Simulation summary

the gas-phase reaction AlCl2(OiPr) → AlCl2 + OiPr was studied in ωB97M(2)//PBE0-D3(BJ) (remark: not checked against measurements), where its bond dissociation enthalpy at 298 K equals 478.5 kJ/mol.
Within ωB97M(2)//PBE0-D3(BJ), the gas-phase reaction InCl2(hmds) → InCl2 + hmds (hmds: bis(trimethylsilyl)amido) (remark: not checked against measurements) is found to have a bond dissociation enthalpy at 298 K of 334.1 kJ/mol.
Within ωB97M(2)//PBE0-D3(BJ), the gas-phase reaction Sn(NMe2)4 → Sn(NMe2)3 + NMe2 (remark: not checked against measurements) is found to have a bond dissociation enthalpy at 298 K of 243.9 kJ/mol.
Within r2SCAN-D4//PBE0-D3(BJ), the gas-phase reaction Si(NMe2)(OH)3 → Si(NMe2)(OH)2 + OH (remark: not checked against measurements) is found to have a bond dissociation enthalpy at 298 K of 536.5 kJ/mol.